r2SCAN predicts that FeAu [R-3m] has a net magnetic moment of 1.5 μB per atom. mBEEF predicts that Mg4CoSTe4 [I-4] has a net magnetic moment of 0.3 μB per atom. PBEsol gives BaLaFeAsO₆ [No. 8] a net magnetic moment of 0.4 μB per atom. LDA predicts that U₂Pt₂In [No. 127] (remark: not the ground state) has a net magnetic moment of 0.6 μB per atom. LDA gives UIrSi2 [Immm] a net magnetic moment of 0.3 μB per atom. BEEF-vdW predicts that Ti2Pt6B [Fm-3m] has a net magnetic moment of 0.3 μB per atom. MGGAC gives Cr₃GaTiSe₈ [No. 160] (parallel spin alignment) a net magnetic moment of 0.7 μB per atom. PBEsol predicts that Ni₂Co₃Ge [No. 164] has a net magnetic moment of 0.6 μB per atom. PBEsol predicts that CoGaGe [P4/nmm] (+1.2% biaxial strain in the (001) plane) has a net magnetic moment of 0.2 μB per atom. MS1 gives GdLiS₂ [No. 166] (lattice fixed to that of GdInS₂) a net magnetic moment of 1.8 μB per atom. HSE06 gives AgNi₂VS₄ [No. 111] (+2% biaxial strain parallel to (001)) a net magnetic moment of 0.2 μB per atom. r2SCAN predicts that FeNi₂Au [No. 166] (+0.75% biaxial strain parallel to (0001)) has a net magnetic moment of 1.1 μB per atom. PBEsol gives CoRu2Sb [Fm-3m] a net magnetic moment of 0.7 μB per atom. PBEsol gives Rb₂LiNiF₆ [No. 225] ((001)-layered antiferromagnetic order) a net magnetic moment of 0.0 μB per atom. LDA gives CrAl₃ [No. 139] a net magnetic moment of 0.0 μB per atom. HSEsol predicts that Ti₂RuFeO₆ [No. 8] has a net magnetic moment of 0.4 μB per atom. PBEsol predicts that MgMn₂Hg₂Te₅ [No. 8] (lattice fixed to that of MgCd₂Hg₂Te₅) has a net magnetic moment of 1.0 μB per atom. PBEsol+SOC predicts that Ni₂Mn [No. 164] (remark: not the ground state) has a net magnetic moment of 1.1 μB per atom. r2SCAN gives L12 Fe3Pt [Pm-3m] (+1% biaxial strain in the (111) plane, other dimensions held) a net magnetic moment of 2.3 μB per atom. Experiment gives unstrained Fe3Pt (Cu3Au (L1_2) type, ordered, Pm-3m) a saturation moment per atom of 2.2 μB (extrapolated to 0 K, magnetization). PBEsol gives Ni₃Fe [No. 59] a net magnetic moment of 1.1 μB per atom. Experiment gives Ni3Fe (Cu3Au type, Pm-3m) a saturation moment per atom of 1.2 μB (ordered, approximate). r2SCAN gives Ba₂LaCr₃O₈ [No. 123] a net magnetic moment of 0.0 μB per atom. HSE06 predicts that RhCo₃Ni₂Cu₆ [No. 139] has a net magnetic moment of 0.8 μB per atom. r2SCAN predicts that LaAlRu₂O₆ [No. 146] (lattice fixed to that of LaScRu₂O₆) has a net magnetic moment of 0.2 μB per atom. LDA gives CrNi3 [Pmmm] (+1% biaxial strain in the (001) plane) a net magnetic moment of 0.0 μB per atom. HISS gives Ti₂ZrMoSe₈ [No. 12] (+3% biaxial strain parallel to (100)) a net magnetic moment of 0.2 μB per atom. PBEsol predicts that ZrPd₂Co [No. 123] has a net magnetic moment of 0.2 μB per atom. PBEsol gives FePt4Zn [P4/mmm] (-4.5% biaxial strain in the (001) plane, other dimensions held) a net magnetic moment of 0.5 μB per atom. WC predicts that ScCoC [No. 131] ((001)-layered antiferromagnetic order) (remark: doubtful) has a net magnetic moment of 0.0 μB per atom. HSEsol gives Pt₇Ni [No. 225] (remark: doubtful: the run may have ended in a false, metastable or unconverged electronic or spin state) a net magnetic moment of 0.5 μB per atom. TM gives WCr₂PtC [No. 123] a net magnetic moment of 0.0 μB per atom. PBEsol predicts that Dy2CuGa [P4/mmm] (-2.25% uniaxial strain along [001]) (remark: not the ground state) has a net magnetic moment of 2.3 μB per atom. PBEsol+SOC gives Fe₃Ni [No. 71] a net magnetic moment of 2.1 μB per atom.